Within PET-OMAD-S (machine-learned potential), monoclinic lithium hydrogen selenide in Cc is found to have an energy of formation of -0.64 eV/atom.